When the (001) surface of CsI in Fm-3m (15.3 Å film) is calculated with PBE, the electron affinity is 1.46 eV. When CsI (Pm-3m) is measured, the electron affinity is 0.1 eV.
We ran PBE on the (10-10) surface of wurtzite CdSe in P63mc (15.2 Å film) and found that its electron affinity is 4.70 eV. Measurements on CdSe (P63mc) find an electron affinity of 4.95 eV (approximate value).